DFT results

formula  symmetry  system  theory  remark  mean transverse strain [%]
InBPSb  R3m  -1.5% uniaxial strain along [0001]  r²SCAN  -  0.297
tetragonal InAl2BN4  P-42m  +2.4% [001] uniaxial strain  r²SCAN  -  -0.720
SnGe4SSe4  R3m  -1% uniaxial strain along [0001]  r²SCAN  -  0.192
rhombohedral MgInAlO4  R3m  +3% [0001] uniaxial strain  r²SCAN  -  -0.838
tetragonal AlBAs2  P-4m2  +1.6% [001] uniaxial strain  r²SCAN  -  -0.427
V2MoO8  Cmm2  -1% uniaxial strain along [100]  r²SCAN  -  0.523
MgZr2Rh  P4mm  +0.5% uniaxial strain along [110]  r²SCAN  -  -0.168
ScZrN2  P4/mmm  -0.5% uniaxial strain along [110]  r²SCAN  -  0.090
hexagonal HfB2  -  +2% [1-100] uniaxial strain  r²SCAN  -  -0.298
tetragonal BeZnGe2As4  I-4  +0.5% [110] uniaxial strain  HSE06  -  -0.102
monoclinic Pb2Sn2Se2TeS  Cm  -1.6% [010] uniaxial strain  HSE06  doubtful: the cells may differ in a second way, such as a distortion that only some of them made, so their differences needn't come from the stated change  0.386
TaPt2S3Se3  P3m1  -1.6% uniaxial strain along [1-100]  r2SCAN+D3(BJ)  -  0.631
trigonal Zr2SnS2Se4  P3m1  -2.4% [11-20] uniaxial strain  r2SCAN+D3(BJ)  -  0.517
wurtzite ZnS  P63mc  -1.6% [11-20] uniaxial strain  r²SCAN  -  0.438
rhombohedral BN  -  -2% [11-20] uniaxial strain  r2SCAN+rVV10  -  0.186
NiAs-type IrSb  -  +1.2% [1-100] uniaxial strain  PBEsol  -  -0.448